First-principles data

- gaseous Zn(EtCp)⁺, singlet, cation of: (ethylcyclopentadienyl)zinc: ωB97M-V//ωB97X-D3(BJ) ΔE(singlet → triplet) excluding zero-point energy 0.47 eV
- gaseous IrCl2(OH), name: dichloro(hydroxo)iridium: ωB97M-V//ωB97X-D3(BJ) (remark: a ground state's spin is unsure) ΔE(singlet → triplet) excluding zero-point energy 0.14 eV
- gaseous IrO2F, name: fluorodioxoiridium: PBE0-D3(BJ)//ωB97X-D3(BJ) ΔE(singlet → triplet) excluding zero-point energy 0.22 eV
- gaseous Ga(acac)2⁻, singlet, rearranged, anion of: bis(acetylacetonato)gallium: ωB97M-V//ωB97X-D3(BJ) ΔE(singlet → triplet) excluding zero-point energy 0.94 eV